Computed values

Compound & Symmetry & Case & observed & Method & Result \\
\hline
InGa5As5Sb & P3m1, No. 156 & -2.4% (0001) biaxial strain & - & DFT (r2SCAN) & lattice parameter a 4.004 Å; unit cell dimension c 20.57 Å; theoretical density 5.582 g/cc; nearest-neighbor distance averaged over all atoms 2.467 Å; distance from indium to the closest atom in its first coordination shell 2.550 Å; distance from indium to the furthest atom in its first coordination sphere 2.638 Å \\
Mo4Re & C2/m, No. 12 & -0.5% (001) biaxial strain & - & DFT-PBEsol & lattice parameter a 12.79 Å; b-axis length 4.387 Å; unit cell dimension c 2.721 Å; theoretical density 12.52 g/cc; nearest-neighbor distance averaged over all atoms 2.673 Å; distance from molybdenum to the closest atom in its first coordination shell 2.656 Å \\
CdZnSe2 & R3m, No. 160 & +1% (0001) biaxial strain & - & DFT-PBEsol & lattice parameter a 4.173 Å; unit cell dimension c 20.30 Å; theoretical density 5.464 g/cc; nearest-neighbor distance averaged over all atoms 2.497 Å; distance from zinc to the closest atom in its first coordination shell 2.436 Å; distance from zinc to the furthest atom in its first coordination sphere 2.511 Å \\
Au & Fm-3m, No. 225 & - & a = 4.08 Å (fcc), density 19.28 g/cm³ (fcc, 293 K, X-ray diffraction) & DFT-PBEsol & lattice parameter a 4.080 Å; theoretical density 19.27 g/cc; nearest-neighbor distance averaged over all atoms 2.885 Å \\
Sr2CaTi3O9 & P4/mmm, No. 123 & - & - & DFT-PBEsol & lattice parameter a 3.879 Å; unit cell dimension c 11.63 Å; theoretical density 4.770 g/cc; nearest-neighbor distance averaged over all atoms 2.093 Å; distance from strontium to the closest atom in its first coordination shell 2.743 Å; distance from strontium to the furthest atom in its first coordination sphere 2.765 Å \\
Ti5C2N3 & C2/m, No. 12 & +0.5% (001) biaxial strain & - & DFT (r2SCAN) & lattice parameter a 9.615 Å; b-axis length 4.289 Å; unit cell dimension c 6.769 Å; theoretical density 5.152 g/cc; nearest-neighbor distance averaged over all atoms 2.118 Å; distance from carbon to the closest atom in its first coordination shell 2.103 Å \\
Pt5PdGe2Si & Amm2 & at 6 GPa & - & DFT (r2SCAN) & lattice parameter a 3.567 Å; b-axis length 11.35 Å; unit cell dimension c 6.526 Å; theoretical density 15.78 g/cc; nearest-neighbor distance averaged over all atoms 2.476 Å; distance from silicon to the closest atom in its first coordination shell 2.470 Å \\
Zn6P3As & R-3m, No. 166 & - & - & DFT (r2SCAN) & lattice parameter a 8.105 Å; unit cell dimension c 9.742 Å; theoretical density 5.035 g/cc; nearest-neighbor distance averaged over all atoms 2.449 Å \\
SnGeBi4Te8 & - & 2D slab, uniaxial strain of +1.5% in the sheet plane, transverse to the shortest primitive vector & - & DFT-PBE & lattice parameter a 4.398 Å; b-axis length 7.778 Å; nearest-neighbor distance averaged over all atoms 3.076 Å; separation of the outermost nuclei along the surface normal 11.15 Å; distance from bismuth to the closest atom in its first coordination shell 3.069 Å; distance from bismuth to the furthest atom in its first coordination sphere 3.359 Å \\
TiVO4 & Cmmm, No. 65 & under uniaxial strain of -2% in the [010] direction & - & DFT-PBE & lattice parameter a 6.504 Å; b-axis length 6.446 Å; unit cell dimension c 2.928 Å; theoretical density 4.405 g/cc; nearest-neighbor distance averaged over all atoms 1.938 Å; distance from titanium to the closest atom in its first coordination shell 1.954 Å \\
Y3GeN3O2 & Fmm2, No. 42 & -0.75% (001) biaxial strain & - & DFT (r2SCAN) & lattice parameter a 9.055 Å; b-axis length 11.00 Å; unit cell dimension c 9.009 Å; theoretical density 6.119 g/cc; nearest-neighbor distance averaged over all atoms 2.050 Å; distance from yttrium to the closest atom in its first coordination shell 2.213 Å \\
Nb2O5 & I4/mmm, No. 139 & - & Nb2O5 (phase not stated): density 4.7 g/cm³ & DFT-PBE & lattice parameter a 5.267 Å; unit cell dimension c 9.645 Å; theoretical density 3.299 g/cc; nearest-neighbor distance averaged over all atoms 1.917 Å \\
SnSi3O8 & Cmmm, No. 65 & +1% (001) biaxial strain & - & DFT-PBE & lattice parameter a 6.155 Å; b-axis length 6.353 Å; unit cell dimension c 5.673 Å; theoretical density 4.955 g/cc; nearest-neighbor distance averaged over all atoms 1.821 Å; distance from oxygen to the closest atom in its first coordination shell 1.774 Å \\
WMoS2Se2 & P3m1, No. 156 & under uniaxial strain of +2% in the [11-20] direction & - & PBE+D3(BJ) & lattice parameter a 3.220 Å; unit cell dimension c 24.78 Å; theoretical density 7.402 g/cc; nearest-neighbor distance averaged over all atoms 2.454 Å; distance from molybdenum to the closest atom in its first coordination shell 2.400 Å; distance from molybdenum to the furthest atom in its first coordination sphere 2.533 Å \\
Ca3Hg2 & P4/mbm, No. 127 & -0.75% (110) biaxial strain & unstrained Ca3Hg2 (U3Si2 type, P4/mbm): a = 8.476, c = 4.197 Å & DFT-PBE & lattice parameter a 8.544 Å; unit cell dimension c 4.199 Å; theoretical density 5.649 g/cc; nearest-neighbor distance averaged over all atoms 3.239 Å; distance from mercury to the closest atom in its first coordination shell 3.213 Å; distance from mercury to the furthest atom in its first coordination sphere 3.427 Å \\
NbWRu2O8 & P2/m & - & - & DFT-PBE & lattice parameter a 4.827 Å; b-axis length 2.913 Å; unit cell dimension c 9.639 Å; theoretical density 7.435 g/cc; nearest-neighbor distance averaged over all atoms 1.991 Å; ∠(a, c) of the conventional cell 90.28 degrees \\
TaTiRu3Co3 & P4mm, No. 99 & - & - & DFT (r2SCAN) & lattice parameter a 3.724 Å; unit cell dimension c 7.451 Å; theoretical density 11.39 g/cc; nearest-neighbor distance averaged over all atoms 2.574 Å \\
α-Si3N4 & - & under uniaxial strain of -0.8% in the [0001] direction & unstrained Si3N4 (α hexagonal, P31c): density 3.18 g/cm³ (theoretical density); unstrained Si3N4 (α, P31c): a = 7.818, c = 5.591 Å (single crystal, X-ray diffraction) & DFT-PBEsol & lattice parameter a 7.788 Å; unit cell dimension c 5.590 Å; theoretical density 3.173 g/cc; nearest-neighbor distance averaged over all atoms 1.729 Å; distance from nitrogen to the closest atom in its first coordination shell 1.722 Å; distance from nitrogen to the furthest atom in its first coordination sphere 1.749 Å \\
SrPbTi2O6 & Fm-3m, No. 225 & - & - & DFT-PBE & lattice parameter a 7.912 Å; theoretical density 6.524 g/cc; nearest-neighbor distance averaged over all atoms 2.142 Å \\
Sb4Se3Te3 & Pmn21 & - & - & PBE+D3(BJ) & lattice parameter a 4.114 Å; b-axis length 12.11 Å; unit cell dimension c 11.58 Å; theoretical density 6.374 g/cc; nearest-neighbor distance averaged over all atoms 2.787 Å; distance from antimony to the closest atom in its first coordination shell 2.643 Å \\
LaScSi2O7 & C2, No. 5 & under an applied pressure of 8 GPa & - & DFT-PBEsol & lattice parameter a 6.850 Å; b-axis length 8.430 Å; unit cell dimension c 4.606 Å; theoretical density 4.450 g/cc; nearest-neighbor distance averaged over all atoms 1.720 Å; distance from lanthanum to the closest atom in its first coordination shell 2.309 Å \\
In2AlAs2Sb & Imm2, No. 44 & -1.2% (010) biaxial strain & - & DFT-PBEsol & lattice parameter a 4.248 Å; b-axis length 4.369 Å; unit cell dimension c 18.06 Å; theoretical density 5.235 g/cc; nearest-neighbor distance averaged over all atoms 2.582 Å; distance from antimony to the closest atom in its first coordination shell 2.638 Å \\
In6GaAlN8 & Pm, No. 6 & - & - & DFT-PBEsol & lattice parameter a 5.952 Å; b-axis length 3.437 Å; unit cell dimension c 11.21 Å; theoretical density 6.500 g/cc; nearest-neighbor distance averaged over all atoms 2.057 Å; ∠(a, c) of the conventional cell 90.01 degrees \\
Nb & Im-3m, No. 229 & under an applied pressure of 2 GPa & Nb (Im-3m) at ambient pressure: a = 3.294 Å; Nb (bcc (A2), Im-3m) at ambient pressure: density 8.578 g/cm³ (293 K) & DFT-PBEsol & lattice parameter a 3.255 Å; theoretical density 8.950 g/cc; nearest-neighbor distance averaged over all atoms 2.819 Å; distance from niobium to the closest atom in its first coordination shell 2.819 Å; distance from niobium to the furthest atom in its first coordination sphere 2.819 Å; change in cell volume -1.072 % \\